r2SCAN on HSE06 geometries gives a N substitutional on O adjacent to a Mg substitutional on Zr in monoclinic ZrO₂ (P2₁/c) (charge 0, spin 1/2, on the O site with 3 Zr at a mean 2.09 Å, about C1 symmetry, nucleus: Zr with 6 O at 2.11 to 2.22 Å and 1 N at 2.24 Å, 2.24 Å from the atom with the most spin) (remark: the isotropic part lacks core polarization; in a test radical the isotropic part was over 25% off the all-electron value) an axial hyperfine parameter b of ⁹¹Zr (defined by A∥ = a + 2b) of 0.69 MHz.

PBEsol on HSE06 geometries gives F on O's site next to Si on Hf's site in monoclinic HfO2 (P21/c) (charge 0, spin 1/2, on the O site with 3 Hf at a mean 2.08 Å, about C1 symmetry, nucleus: O with 3 Hf at 2.08 to 2.18 Å, 2.44 Å from the atom with the most spin) a ¹⁷O A_iso of -58.8 MHz, an electron–nuclear dipolar coupling constant T for ¹⁷O (A∥ = A_iso + 2T) of -6.34 MHz, an eQV_zz/h at the ¹⁷O nucleus of 0.61 MHz and an integrated spin magnetization in the atom's Voronoi volume of 0.061 electrons.

hybrid DFT (HSE06) predicts that O interstitial defect in the vicinity of the monoclinic ZrO₂(001)/a-SiO₂ interface (3.6 Å into the monoclinic ZrO2 from interface 1, bonded to 1 O + 3 Zr at charge +2, bonded to 3 Zr at charge -2) (remark: one site in one model; the defect moves or rebonds away from this site) has a total spin moment in charge state 0 of 0.00 Bohr magnetons, a closest-neighbor bond length of the O atom, to Zr, charge state 0 of 2.065 Å and a q_IAO(O), charge state 0 of -0.79 e.

rev-vdW-DF2//r2SCAN+rVV10 predicts that the reaction Pd* + 2 Cl* + 2 PMe3(g) → Pd vacancy + PdCl2(PMe3)2(g) at a top Pd atom (originally bonded to 4 Cl) on alpha-PdCl₂(110) (1.55 nm² cell) (remark: not checked against measurements) has a ΔE_overall per atom removed of -0.20 eV.

r2SCAN + T-matrix and Boltzmann transport gives a W substitutional on Ga in alpha-Ga₂O₃ (R-3c) (charge +3, no free-carrier scattering, 1e20 defects/cm³, averaged over directions) (remark: this method missed its lab check on dopants that give free carriers; the defect's scattering is probably a little low) a phonon thermal conductivity at 200 K of 18.3 W/(m·K), a phonon thermal conductivity at 400 K of 9.48 W/(m·K) and a phonon thermal conductivity at 600 K of 6.58 W/(m·K).

ωB97X-D3(BJ) predicts that an intermediate of the gas-phase ligand exchange Ta(CH3)Cl4 + Al(CH3)3 → Ta(CH3)2Cl3 + Al(CH3)2Cl (singlet, with both the old and the new bonds) has a Ta–Cl distance (bond broken in the reaction) of 2.63 Å, a Ta–Cl Mayer BO (bond cleaved in the reaction) of 0.47, an Al–C distance (bond broken in the reaction) of 2.17 Å, an Al–C Mayer BO (bond cleaved in the reaction) of 0.47, a r_Ta–C (bond formed during the reaction) of 2.32 Å and a Ta–C Mayer BO (bond made in the reaction) of 0.73.

HSE06 ΔSCF on r2SCAN geometries predicts that a Ga atom (with a share of the trapped electrons; neighbours O at 1.88, 1.89 and 2.01 Å; nearest metal In at 2.80 Å; 1.45 Å from the defect) at an O vacancy (charge 0; the missing O was bonded to 2 In, 1 Ga and 1 Zn; nearest metals Ga at 1.4 Å, In at 2.0 Å, In at 2.2 Å, Zn at 2.6 Å and Ga at 3.2 Å) in amorphous indium gallium zinc oxide with an atomic ratio of In:Ga:Zn = 3:1:1 (remark: not checked against measurements; a learned potential made the glass; it may ionize in a larger cell) has a Ga 2p core-level shift (CLS) from the mean Ga binding energy in the pristine film of -0.72 eV.

r2SCAN+rVV10 predicts that adsorbed SiH₂Cl₂ on bare Nb(110) (coverage 0.81 per nm², reacted: split into SiH (on Nb), H (on Nb) and 2 × Cl (on Nb), 1 Si-H and 2 Si-Cl bonds opened) (remark: this method missed its lab check; other products may be lower) has a reactive adsorption energy from the gas (negative if exothermic) of -6.14 eV.